| compound | symmetry | system | theory | remark | isotropic ²⁹Si hyperfine coupling a [MHz] | axial ²⁹Si hyperfine coupling b (A∥ = a + 2b) [MHz] |
|---|---|---|---|---|---|---|
| 4H-silicon carbide | No. 186 | Ru_Si defect, 4H polytype, charge -1, spin 1/2, on the hexagonal site of Si, about Cs symmetry, nucleus: Si with 4 C at 1.85 to 1.90 Å, 3.09 Å from the atom with the most spin, mean of 2 alike | DD-PBE0 on HSE06 geometries | the isotropic part lacks core polarization | -18.1 | -1.30 |
| silicon (Si) | - | (Au_Si–Sn_Si) defect complex, charge 0, spin 1/2, about Cs symmetry, nucleus: Si with 4 Si at 2.35 to 2.37 Å, 2.36 Å from the atom with the most spin, mean of 2 alike | HSE06 | the isotropic part lacks core polarization | -13.4 | -3.98 |